Sn₃Rh₄Nb₄Sb in P-43m was studied in GGA-PBEsol, where its lowest optical phonon frequency at Γ (imaginary shown as negative) equals 77.56 cm-1.